First-principles data

With EV93, we obtain for MgSn2ZnSe4 (space group #111) a calculated minimum direct band gap of 1.263 eV.

With HSE06, we obtain for MgAs2O6 (space group #162) a calculated minimum direct band gap of 5.330 eV.